Within r2SCAN, GaSnIrS₂ (space group Cm) is found to have a longitudinal e_max of 0.55 C/m2, a maximum longitudinal piezoelectric strain coefficient of 2.6 pC/N, a maximum shear piezoelectric charge constant of 6.6 pC/N, a magnitude of d_h of 3.7 pC/N, a maximum longitudinal piezoelectric voltage coefficient of 17.2 mV m/N and a maximum piezoelectric coupling k² for the thickness mode of 1.0 %.